Calculated properties

BSeS (space group P-1) / r2SCAN+rVV10 / ratio of bulk modulus to shear modulus: 1.47 / longitudinal sound velocity v_L: 3.16 km s⁻¹ / transverse sound velocity: 1.89 km s⁻¹ / average sound speed v_avg: 2.09 km s⁻¹ / Debye temperature (Θ_D): 220 K / minimum lattice thermal conductivity: 0.48 W/(m K)
CrMn3 (space group P4/mmm) / DFT-r2SCAN (remark: metallic, and in good metals electrons carry most of the heat) / ratio of bulk modulus to shear modulus: 1.48 / longitudinal sound velocity v_L: 5.04 km s⁻¹ / transverse sound velocity: 3.01 km s⁻¹ / average sound speed v_avg: 3.33 km s⁻¹ / Debye temperature (Θ_D): 406 K / minimum lattice thermal conductivity: 1.0 W/(m K)
Hf3VC2As2 (space group P3m1) / DFT-r2SCAN (remark: metallic, and in good metals electrons carry most of the heat) / ratio of bulk modulus to shear modulus: 1.52 / longitudinal sound velocity v_L: 5.46 km s⁻¹ / transverse sound velocity: 3.23 km s⁻¹ / average sound speed v_avg: 3.58 km s⁻¹ / Debye temperature (Θ_D): 434 K / minimum lattice thermal conductivity: 1.1 W/(m K)
PbMn(SO4)2 (space group P43212) / r2SCAN+U / ratio of bulk modulus to shear modulus: 2.42 / longitudinal sound velocity v_L: 4.83 km s⁻¹ / transverse sound velocity: 2.49 km s⁻¹ / average sound speed v_avg: 2.79 km s⁻¹ / Debye temperature (Θ_D): 351 K / minimum lattice thermal conductivity: 0.98 W/(m K)
W3O8 (space group Pbam) / r2SCAN+U (remark: metallic, and in good metals electrons carry most of the heat) / ratio of bulk modulus to shear modulus: 2.11 / longitudinal sound velocity v_L: 6.25 km s⁻¹ / transverse sound velocity: 3.37 km s⁻¹ / average sound speed v_avg: 3.76 km s⁻¹ / Debye temperature (Θ_D): 479 K / minimum lattice thermal conductivity: 1.3 W/(m K)
KTlGeSe2S (space group C2/m) / r2SCAN+rVV10 / ratio of bulk modulus to shear modulus: 2.11 / longitudinal sound velocity v_L: 2.59 km s⁻¹ / transverse sound velocity: 1.39 km s⁻¹ / average sound speed v_avg: 1.56 km s⁻¹ / Debye temperature (Θ_D): 151 K / minimum lattice thermal conductivity: 0.32 W/(m K)
Sr2AgSn8 (space group P4/mmm) / DFT-r2SCAN (remark: metallic, and in good metals electrons carry most of the heat) / ratio of bulk modulus to shear modulus: 3.07 / longitudinal sound velocity v_L: 3.16 km s⁻¹ / transverse sound velocity: 1.51 km s⁻¹ / average sound speed v_avg: 1.69 km s⁻¹ / Debye temperature (Θ_D): 166 K / minimum lattice thermal conductivity: 0.37 W/(m K)
orthorhombic NiSe2 / DFT-r2SCAN / ratio of bulk modulus to shear modulus: 1.59 / longitudinal sound velocity v_L: 4.73 km s⁻¹ / transverse sound velocity: 2.77 km s⁻¹ / average sound speed v_avg: 3.07 km s⁻¹ / Debye temperature (Θ_D): 344 K / minimum lattice thermal conductivity: 0.81 W/(m K); vs experiment: NiSe2 (Pa-3): Debye temperature = 297 K (calorimetric)
TaTe4 (space group P4/ncc) / r2SCAN+rVV10 (remark: metallic, and in good metals electrons carry most of the heat) / ratio of bulk modulus to shear modulus: 1.64 / longitudinal sound velocity v_L: 3.16 km s⁻¹ / transverse sound velocity: 1.83 km s⁻¹ / average sound speed v_avg: 2.03 km s⁻¹ / Debye temperature (Θ_D): 196 K / minimum lattice thermal conductivity: 0.40 W/(m K)
LaMgIn4O8 (space group R3m) / DFT-r2SCAN (remark: metallic, and in good metals electrons carry most of the heat) / ratio of bulk modulus to shear modulus: 3.90 / longitudinal sound velocity v_L: 5.40 km s⁻¹ / transverse sound velocity: 2.36 km s⁻¹ / average sound speed v_avg: 2.67 km s⁻¹ / Debye temperature (Θ_D): 328 K / minimum lattice thermal conductivity: 0.96 W/(m K)
ScMg2Zr (space group P4mm) / DFT-r2SCAN (remark: metallic, and in good metals electrons carry most of the heat) / ratio of bulk modulus to shear modulus: 1.42 / longitudinal sound velocity v_L: 5.73 km s⁻¹ / transverse sound velocity: 3.45 km s⁻¹ / average sound speed v_avg: 3.82 km s⁻¹ / Debye temperature (Θ_D): 399 K / minimum lattice thermal conductivity: 0.87 W/(m K)
Zr2AgZn (space group P4/mmm) / DFT-r2SCAN (remark: metallic, and in good metals electrons carry most of the heat) / ratio of bulk modulus to shear modulus: 3.49 / longitudinal sound velocity v_L: 4.41 km s⁻¹ / transverse sound velocity: 2.01 km s⁻¹ / average sound speed v_avg: 2.26 km s⁻¹ / Debye temperature (Θ_D): 252 K / minimum lattice thermal conductivity: 0.66 W/(m K)
KAgCO3 (space group Pcca) / DFT-r2SCAN / ratio of bulk modulus to shear modulus: 2.26 / longitudinal sound velocity v_L: 3.96 km s⁻¹ / transverse sound velocity: 2.09 km s⁻¹ / average sound speed v_avg: 2.34 km s⁻¹ / Debye temperature (Θ_D): 286 K / minimum lattice thermal conductivity: 0.77 W/(m K)
hilgardite-1A (Ca2B5O9Cl·H2O) (space group P1) / DFT-r2SCAN / ratio of bulk modulus to shear modulus: 1.70 / longitudinal sound velocity v_L: 7.67 km s⁻¹ / transverse sound velocity: 4.40 km s⁻¹ / average sound speed v_avg: 4.89 km s⁻¹ / Debye temperature (Θ_D): 670 K / minimum lattice thermal conductivity: 1.9 W/(m K)
Pd6Zn2Si (space group P-62m) / DFT-r2SCAN (remark: metallic, and in good metals electrons carry most of the heat) / ratio of bulk modulus to shear modulus: 5.06 / longitudinal sound velocity v_L: 4.48 km s⁻¹ / transverse sound velocity: 1.77 km s⁻¹ / average sound speed v_avg: 2.01 km s⁻¹ / Debye temperature (Θ_D): 246 K / minimum lattice thermal conductivity: 0.76 W/(m K)
Hf3TaMn4 (space group P4/mmm) / DFT-r2SCAN (remark: metallic, and in good metals electrons carry most of the heat) / ratio of bulk modulus to shear modulus: 1.90 / longitudinal sound velocity v_L: 4.32 km s⁻¹ / transverse sound velocity: 2.40 km s⁻¹ / average sound speed v_avg: 2.67 km s⁻¹ / Debye temperature (Θ_D): 314 K / minimum lattice thermal conductivity: 0.79 W/(m K)